Calculated properties

Formula & Method & Remark & Bond dissociation energy at 0 K [eV] \\
\hline
gas-phase dissociation TaF5(SMe2) → TaF5 + Me2S & B2GP-PLYP-D3(BJ)//ωB97X-D3(BJ) & not checked against measurements & 1.09 \\
gas-phase dissociation SiMeCl → SiCl + CH3 & r²SCAN-D4//ωB97X-D3(BJ) & not checked against measurements & 2.89 \\
gas-phase dissociation AlMe2(CH2SiMe3) → AlMe(CH2SiMe3) + CH3 & r²SCAN-D4//ωB97X-D3(BJ) & not checked against measurements & 3.27 \\
dissociation of gaseous Hf(OH)3 into Hf(OH)2 and OH & CCSD(T)//ωB97X-D3(BJ) & not checked against measurements & 5.34 \\